First-principles data

[B3LYP-D4/C-PCM] first transition state in the aqueous cleavage of the Zr-N bond of ZrF3-NHZr(OH)3 (a cluster model of the oxidised surface of a nitride of Zr) by HF, 3 further explicit waters, etchant at 1 mol/L, a path on which the metal first binds the new group; at this point: Zr-F forms: Zr–N distance to the leaving group = 2.261 Å, magnitude of the imaginary vibrational frequency = 131 cm⁻¹, zirconium–fluorine separation along the forming bond = 2.941 Å, angle between the forming bond and the leaving-group bond = 75 deg
[B3LYP-D4/C-PCM] second transition state in the aqueous cleavage of the Zr-N bond of Zr(OH)3-NH2 (a cluster model of the oxidised surface of a nitride of Zr) by HF with H3O⁺, 3 further explicit waters, etchant at 1 mol/L, its parts already together, a path on which the metal first binds the new group; at this point: Zr-N breaks: Zr–N distance to the leaving group = 3.017 Å, magnitude of the imaginary vibrational frequency = 162 cm⁻¹
[B3LYP-D4/C-PCM] first transition state in the aqueous cleavage of the Zr-N bond of Zr(OH)3-NH2 (a cluster model of the oxidised surface of a nitride of Zr) by F⁻, 3 further explicit waters, etchant at 1 mol/L, a path on which the metal first binds the new group; at this point: Zr-F forms: Zr–N distance to the leaving group = 2.425 Å, magnitude of the imaginary vibrational frequency = 104 cm⁻¹, zirconium–fluorine separation along the forming bond = 3.070 Å, angle between the forming bond and the leaving-group bond = 80 deg
[ωB97X-D3(BJ)] the product complex of the gas-phase reaction Zr(N(CH3)2)4 + SiH3NHSiH3 → Zr(N(SiH3)2)(N(CH3)2)3 + HN(CH3)2, singlet; second reactant: a molecular model of an imide bridge; surface modeled: silicon nitride: interatomic distance R(Zr-N) for the bond cleaved during the reaction = 2.50 Å, zirconium-nitrogen bond order from Mayer analysis for the bond that the reaction breaks = 0.29, interatomic distance R(H-N) for the bond cleaved during the reaction = 3.08 Å, hydrogen-nitrogen bond order from Mayer analysis for the bond that the reaction breaks = 0.00, separation of the zirconium and nitrogen atoms between which the reaction forms a bond = 2.12 Å, Zr–N Mayer BO (bond made in the reaction) = 0.72
[B3LYP-D4/C-PCM] second transition state in the aqueous cleavage of the Zr-N bond of Zr(OH)3-NH2 (a cluster model of the oxidised surface of a nitride of Zr) by HF2⁻, 3 further explicit waters, etchant at 1 mol/L, a path on which the metal first binds the new group; at this point: Zr-F forms: Zr–N distance to the leaving group = 2.409 Å, magnitude of the imaginary vibrational frequency = 114 cm⁻¹, zirconium–fluorine separation along the forming bond = 2.849 Å, angle between the forming bond and the leaving-group bond = 66 deg
[ωB97X-D3(BJ)] product complex of the gas-phase reaction Zr(N(CH3)2)4 + Si(NH2)4 → Zr(NHSi(NH2)3)(N(CH3)2)3 + HN(CH3)2, singlet; second reactant: a molecular model of an amino group; surface modeled: silicon nitride: interatomic distance R(Zr-N) for the bond cleaved during the reaction = 2.50 Å, zirconium-nitrogen bond order from Mayer analysis for the bond that the reaction breaks = 0.27, interatomic distance R(H-N) for the bond cleaved during the reaction = 2.78 Å, hydrogen-nitrogen bond order from Mayer analysis for the bond that the reaction breaks = 0.00, separation of the zirconium and nitrogen atoms between which the reaction forms a bond = 2.17 Å, Zr–N Mayer BO (bond made in the reaction) = 0.77
[ωB97X-D3(BJ)] gaseous Zr(NMe2), name: (dimethylamido)zirconium (remark: a ground state's spin is unsure): Zr–N separation = 1.975 Å
[ωB97X-D3(BJ)] product complex of the gas-phase reaction Zr(N(CH3)2)4 + HOSiH2OSiH2OH → Zr(OSiH2OSiH2OH)(N(CH3)2)3 + HN(CH3)2, singlet; second reactant: a molecular model of a pair of neighbouring silanols; surface modeled: silica: interatomic distance R(Zr-N) for the bond cleaved during the reaction = 2.49 Å, zirconium-nitrogen bond order from Mayer analysis for the bond that the reaction breaks = 0.29, interatomic distance R(H-O) for the bond cleaved during the reaction = 2.85 Å, hydrogen-oxygen bond order from Mayer analysis for the bond that the reaction breaks = 0.00, separation of the zirconium and oxygen atoms between which the reaction forms a bond = 2.00 Å, Zr–O Mayer BO (bond made in the reaction) = 0.75